hexagonal Ti4Cu3 in P6/mmm, no. 191
functional: PBEsol
bulk modulus: 141 GPa

Ni4Cu in I4/mmm
functional: r2SCAN
bulk modulus: 205 GPa

Ta4Nb3 in R-3m
functional: PBEsol
bulk modulus: 197 GPa

Ni2SnSb in Pbcm
functional: PBEsol
bulk modulus: 132 GPa

monoclinic Ni2Fe2CoPd2 in Pm, no. 6
functional: SevenNet-l3i5 (machine-learned potential)
bulk modulus: 186 GPa

rhombohedral W2PtAl3 in R-3m, no. 166
functional: r2SCAN
bulk modulus: 210 GPa

RbNa2Au3Bi2 in R-3m
functional: PBEsol
bulk modulus: 26 GPa

hexagonal Zr3Rh2PdAl3 in P-62m, no. 189
functional: HSE06
bulk modulus: 156 GPa

monoclinic Pb3TiO5 in P21, no. 4
functional: SevenNet-0 (machine-learned potential)
bulk modulus: 16 GPa

monoclinic Au7Ag3 in C2/m, no. 12
functional: PET-MAD-S 1.6 (machine-learned potential)
bulk modulus: 113 GPa

Ag8Ga2Sb in C2/m
functional: r2SCAN
bulk modulus: 91 GPa

IrRh3Cu3 in P63/m
functional: PET-MAD-S 1.6 (machine-learned potential)
bulk modulus: 208 GPa

Sr3CaO4 in Pm-3m
functional: rigid-ion Morse (force field)
bulk modulus: 83 GPa

rhombohedral AgCrTe2 in R-3m, no. 166
functional: PBEsol
bulk modulus: 48 GPa

orthorhombic Zn6S5Se in C222, no. 21
functional: Stillinger-Weber (force field)
bulk modulus: 78 GPa

Tl4ZrTe4 in C2/m
functional: PBEsol
bulk modulus: 21 GPa